{"compound": "bare cubic TaN(100), distorted", "system": "reaction H2 → H* + H* (dissociative adsorption), slab model with a 1.54 nm² lateral cell", "method": "r2SCAN+rVV10", "remark": "its electronic state is in doubt; other bonds change too; the ideal slab's distortion is peculiar to this cell", "zero-point energy correction to the activation energy from the adsorbed state [eV]": -0.07, "zero-point correction to E_TS, with the separated reactants as the zero of energy [eV]": 0.05, "ZPE correction to the adsorption energy of the unreacted adsorbed state [eV]": 0.12, "ZPE correction to the reaction energy, separated reactants → product [eV]": 0.13}
{"compound": "the first transition state in the aqueous cleavage of the Si-B bond of SiH2(OH)-BH3⁻ (a cluster model of boron-doped silicon) by NH2O⁻", "system": "3 further explicit waters, etchant at 1 mol/L, direct path with no adduct; at this point: H transfer", "method": "ωB97M-V/SMD//B3LYP-D4", "remark": "continuum solvation is poor at so high a charge", "Si-B WBO (bond to leaving group)": 0.61, "IAO partial charge of the central Si [e]": 1.11, "IAO partial charge of the leaving boron atom [e]": -0.66}